Rb2AuCl (10-10) (R-3m), t_film = 5.4 Å; mBEEF; electron affinity χ: 1.9 eV
MgZnO2 (100) (P-4m2), t_film = 11.3 Å; r²SCAN+D3(BJ)-ATM; electron affinity χ: 3.4 eV
InAl4Sb5 (100) (I-4), t_film = 9.8 Å; hybrid DFT (HSE06); electron affinity χ: 4.1 eV
In6TeS2Se3 (Cm), 2D sheet, 1-layer slab; DFT (LDA) (remark: doubtful); electron affinity χ: 4.4 eV
Na4InBr5 (100) (I4/m), t_film = 14.4 Å; DFT (PBEsol); electron affinity χ: 2.0 eV
HgB2C8N8 (P-3m1), 2D sheet, 2-layer; mTASK; electron affinity χ: 4.4 eV
GdVO4, (100)-oriented slab, ca. 7 Å thick; HISS; electron affinity χ: 3.7 eV
SnSSe, neutral S-on-Se antisite defect in a sheet, 24-atom simulation cell; DFT (r2SCAN); electron affinity χ: 5.2 eV
CdO (110) (I4/m), t_film = 12.8 Å; DFT (PBEsol); electron affinity χ: 5.0 eV
Ga4SiO8 (001) (C2/m), t_film = 15.1 Å; hybrid DFT (HSE06); electron affinity χ: 4.8 eV
ScTeI, S on the Te site in a sheet, 1 of 12 replaced; DFT (r2SCAN) (remark: doubtful); electron affinity χ: 4.4 eV
KCdSbCl6 (P312), (11-20) surface, 3.4 Å film; DFT (PBEsol); electron affinity χ: 4.2 eV
NiO2, F on the O site in a sheet, 1 of 24 replaced; AM05; electron affinity χ: 6.8 eV
HBiSe2O6 (Cc), 2D sheet, 1-layer slab; r²SCAN+D3(BJ) (remark: doubtful); electron affinity χ: 1.9 eV
WMoS3Se, 2D sheet; optB86b-vdW (remark: doubtful); electron affinity χ: 4.3 eV
BeTl2SiTe4, (100)-oriented slab, ca. 8 Å thick, in the ordered crystal's own setting, outermost Te sites occupied by Se; hybrid DFT (HSE06); electron affinity χ: 4.9 eV
Ga3B2P3Sb2 (11-20) (R3m), t_film = 5.6 Å; DFT (r2SCAN); electron affinity χ: 4.7 eV
ScCuOS (100) (P4/nmm), t_film = 3.6 Å; hybrid DFT (HSE06); electron affinity χ: 2.7 eV
BaSrCrO4 (010) (P21/m), t_film = 11.5 Å; DFT (PBEsol); electron affinity χ: 2.5 eV
RbMnO4 (001) (Pnma), t_film = 7.6 Å; DFT (PBEsol); electron affinity χ: 5.3 eV
Pb2CdO2I2, N substituting for O in a sheet, 1 in 10; DFT (PBEsol); electron affinity χ: 5.3 eV
Mn2NiO8 (P-3), sheet, 3 layers; r²SCAN+rVV10; electron affinity χ: 7.1 eV
MgSnN2 (110) (I-42d), t_film = 6.8 Å; MS1; electron affinity χ: 4.1 eV
MgHg4Te5 (010) (R3m), t_film = 6.9 Å; hybrid DFT (HSE06) (remark: doubtful: the cell's symmetry or starting geometry may have kept it from a lower structure); electron affinity χ: 3.8 eV
TiGeO4 (100) (I-4m2), t_film = 9.3 Å; r²SCAN+SOC; electron affinity χ: 4.3 eV
BaCdOS (11-20) (P63mc), t_film = 4.2 Å; HISS; electron affinity χ: 1.7 eV
GeBiTe3 (P-31m), 2D sheet, 4-layer; rVV10; electron affinity χ: 4.9 eV
2H-CdI2, 2D sheet, 3-layer; PBE0@PBE; electron affinity χ: 3.3 eV
VPt3S4Se4, 2D sheet; hybrid DFT (HSE06) (remark: doubtful); electron affinity χ: 5.1 eV
LiPoO2Br (010) (P21/m), t_film = 8.2 Å; mBEEF; electron affinity χ: 3.9 eV
UO2Br, 2D sheet; TASK; electron affinity χ: 5.7 eV
Ag2SiTe3 (P21/c), (010) surface, 3.6 Å film; WC; electron affinity χ: 3.8 eV